Cd4S3Se (space group Cm), -4.5% biaxial strain in the (001) plane, other dimensions held / Stillinger-Weber (force field) / energy relative to the unstrained cell: 49.57 meV/atom / mean in-plane stress, positive in tension: -7.485 GPa
tetragonal Ni3RuSi8 (space group #123) / MACE-MPA-0 (machine-learned potential) / lowest optical phonon at the zone centre (negative if imaginary): 84.78 cm⁻¹
quartz (O2Si) (space group #154), ε_biax = -0.5% in the (0001) plane / Tersoff (force field) / energy relative to the unstrained cell: 0.227 meV/atom / mean in-plane stress, positive in tension: -0.531 GPa
tetragonal Al4As2PSb (space group #82), (001) in-plane biaxial strain of +2.4%, no out-of-plane cell relaxation / PBE+D3(BJ) / calculated band gap: 1.03 eV
tetragonal Li2S4SnZn (space group #121) / MACE-MPA-0 (machine-learned potential) / volume: 21.7 Å³ per atom
In3GaAl2N6 (space group P3m1) / PBE / electron effective mass: 0.09 electron masses
TiGe (space group F-43m) / PBE (remark: without LO-TO splitting) / highest zone-center phonon: 243 cm⁻¹
PbSi3C2Ge2 (space group Cmm2) / PBE / density of states within about 0.2 eV of the Fermi level: 0.324 states/eV per atom
cubic Au2Bi (space group #227), at 0.5 GPa / rVV10 / density of states within about 0.2 eV of the Fermi level: 0.238 states/eV per atom
InAlO3 (space group R-3), on the lattice of GaAlO3 / LDA / calculated band gap: 3.41 eV
Ge5Si7 (space group P3m1) / MACE-MPA-0 (machine-learned potential) / lowest optical phonon at the zone centre (negative if imaginary): 52.60 cm⁻¹
hcp Pd (space group P63/mmc) / RPBE / density of states within about 0.2 eV of the Fermi level: 2.409 states/eV per atom / mean Fermi velocity: 2.181 10⁵ m/s